First-principles data

Compound & Symmetry & Case & Theory & Remark & Result \\
\hline
α-quartz SiO2 & P3_221 & vacancy–zirconium complex (V_{Si}–Zr_{Si}), net spin 1 μB at charge +1 and 0 μB at charge 0 & HISS & this method missed its lab check & (+/0) CTL above the VBM 1.69 eV; (+/0) CTL below the CBM 7.28 eV \\
amorphous In-Ga-Zn oxide (In:Ga:Zn = 4:1:1) & - & In atom (neighbours O at 2.15, 2.16, 2.18, 2.26, 2.28 and 2.31 Å; nearest metal In at 3.14 Å; 2.4 Å from the defect) at an O vacancy with one H 4.2 Å away (charge 0; as H on metal; the missing O was bonded to 1 In and 2 Ga; the metals nearest to the vacant site are In at 1.9 Å, Zn at 2.0 Å, In at 2.4 Å, In at 2.5 Å and Ga at 3.4 Å) & LAK on r2SCAN geometries & not checked against measurements; a learned potential made the glass; the structure isn't a minimum in HSE06; the isotropic part lacks core polarization; this form is never the stable one in HSE06 & ¹¹⁵In isotropic hyperfine coupling constant -38.3 MHz; weakest principal hyperfine coupling to the indium-115 nucleus -36.9 MHz; ¹¹⁵In hyperfine coupling tensor principal component (intermediate in magnitude) -38.4 MHz; principal value of A(¹¹⁵In) with the largest magnitude -39.8 MHz \\
In-Ga-Zn oxide (amorphous, 1:1:4 metal atomic ratio) & - & O atom (of those within 4 Å) whose 1s level changes most at an O vacancy holding one H (charge -1; with two electrons trapped on metals) & r2SCAN ΔSCF & not checked against measurements; a learned potential made the glass; without the cell's charged background, about 0.2 eV higher per unit of positive charge; most sites may ionize in a larger cell; some sites include a lasting rearrangement of the glass; most sites are probably less stable than at charge +1 & average O 1s chemical shift from the mean oxygen binding energy in the defect-free film (22 sites) -0.38 eV; O 1s core-level binding energy shift relative to the O average in the defect-free film (minimum over 22 sites) -1.39 eV; highest of 22 site-resolved oxygen 1s binding-energy shifts, with the oxygen mean in the defect-free film taken as zero 0.67 eV; site-averaged O 1s CLS in 1 In + 1 Ga + 2 Zn coordination (3 sites, site BE minus mean O BE in the defect-free film) -0.06 eV; average O 1s BE shift for the 4 sites with 1 In and 3 Zn nearest neighbors (vs. the O mean in the defect-free film) -0.99 eV \\
the reaction Zn(C2H5)Cl* → ZnCl* + C2H5* on Ir(111) & - & - & optB88-vdW//rev-vdW-DF2 & the same calculation in rev-vdW-DF2 missed its lab check; a bond is so stretched that an adsorbate may be little more than its pieces & energy barrier for the surface reaction from the adsorbed initial state 0.38 eV \\
C substituting for Si near the interface of SiO2 on Si3N4 & - & 1.8 Å into the amorphous SiO2 from interface 2, at a site bonded to 1 N + 3 O & TASK & one site in one model; includes a wider rearrangement of the stack; its depth differs with its charge; the same calculation in HSE06 missed its lab check & trap energy E_T − E_V for the 0/-2 transition, with respect to the a-Si3N4 valence band 3.78 eV \\
non-crystalline In-Ga oxide of metal composition In:Ga = 1:5 & - & Ga atom (neighbours O at 1.82, 1.86, 1.88 and 1.97 Å; nearest metal Ga at 2.75 Å; 2.55 Å from the defect) at an O vacancy (charge +2; the missing O was bonded to 1 In and 2 Ga; nearest metals Ga at 2.4 Å, Ga at 2.6 Å, In at 2.6 Å, In at 3.0 Å and Ga at 3.1 Å) & LAK on r2SCAN geometries & such values missed their lab check; a learned potential made the glass; includes a lasting rearrangement of the glass; the sign means little, as η is near 1 & ⁷¹Ga quadrupole coupling constant (C_Q) 26.4 MHz; electric field gradient asymmetry parameter 0.93 \\
gas-phase formation of Sn(NH2NH)(CH3)3 and CH4 from Sn(CH3)4 and N2H4 by protonolysis & - & - & transition-state theory with Eckart tunneling on ωB97M-V//ωB97X-D3(BJ) & this method missed its lab check on rates & log10 k at 100 °C (high-pressure limit, k in cm³ molecule⁻¹ s⁻¹) -36.8; log10 k at 200 °C (high-pressure limit, k in cm³ molecule⁻¹ s⁻¹) -31.9; log10 k at 300 °C (high-pressure limit, k in cm³ molecule⁻¹ s⁻¹) -28.6; log10 k at 400 °C (high-pressure limit, k in cm³ molecule⁻¹ s⁻¹) -26.2 \\
V_O+F near the SiO2/4H-SiC polar-face interfaces & - & 0.7 Å into the amorphous SiO2 from interface 2, the C face, (000-1), of 4H-SiC against SiO2 & DFT-r2SCAN & one site in one model; its depth differs with its charge; not checked against measurements & binding energy (positive if bound) relative to interstitial F 7.3 Å into the 4H-SiC, Fermi level at the VBM of 4H-SiC 4.89 eV; ΔE_b (positive if bound) with respect to F_i 7.3 Å deep in the 4H-SiC, E_F at midgap(4H-SiC) 4.97 eV; binding energy (bound if positive) versus interstitial F at a depth of 7.3 Å in 4H-SiC, Fermi energy at the CBM of 4H-SiC 4.87 eV \\
TiO2 (111) surface & P4_2/mnm & rutile-type structure, 15.3 Å slab, with a stepped cut in a cell of 5.46 × 10.69 Å at 102°, for the O atom 0.09 Å below the outermost atom & DFT-r2SCAN & may depend on the slab's thickness; the clean faces are a reconstruction, which may need heat to form & Bader charge -1.05 e; shortest O-Ti interatomic distance 1.79 Å \\
tetragonal SrTiO3 & - & vanadium replacing titanium, charge -1, spin 1, about C1 symmetry, nucleus: Ti with 6 O at 1.84 to 2.04 Å, 3.85 Å from the atom with the most spin & DFT-HSE06 & hardly checked against measurements for such a metal; some of the distortion may be the host's own & ⁴⁷Ti hyperfine matrix eigenvalue with the smallest absolute value 0.99 MHz; ⁴⁷Ti hyperfine matrix eigenvalue with the second-largest absolute value 1.31 MHz; largest-magnitude principal value of the ⁴⁷Ti hyperfine tensor 1.36 MHz; core correction A_1c to the isotropic ⁴⁷Ti HFCC 0.74 MHz \\
rhombohedral MoS2 & - & barium replacing molybdenum & DD-RSH-CAM & - & d_NN(Ba–S) at q = 0 2.70 Å; Ba displacement from the ideal lattice site, charge state 0 1.17 Å; d_NN(Ba–S) at q = -1 2.71 Å; Ba displacement from the ideal lattice site, charge state -1 1.04 Å; d_NN(Ba–S) at q = -2 2.72 Å; Ba displacement from the ideal lattice site, charge state -2 0.88 Å \\
the reaction Si3H8* → SiH3SiHSiH3* + H* on Si-terminated IrSi(011) (axes b < a < c) precovered with 4.4 PF3 per nm² & - & 1.57 nm² cell & optB88-vdW//rev-vdW-DF2 & not checked against measurements; an adsorbate has partly split & ΔE_rxn (species adsorbed separately) -0.52 eV \\